## Br2Cl2U [C2/m]
HSE06 results
calculated min. direct gap: 2.96 eV

## Ca4Cu3P5Zn2 [P63/mmc]
HSE06 results
calculated min. direct gap: 1.04 eV
calculated energy gap including spin-orbit interaction: 0.58 eV

## BaMg2O7Sn2 [I4/mmm]
HSE06 results
calculated min. direct gap: 3.95 eV
calculated energy gap including spin-orbit interaction: 3.20 eV
calculated SOC-corrected minimum direct gap: 3.92 eV

## Cs2K2HgBi2 [R-3m]
HSE06 results
calculated min. direct gap: 1.02 eV
calculated energy gap including spin-orbit interaction: 0.51 eV
calculated SOC-corrected minimum direct gap: 0.51 eV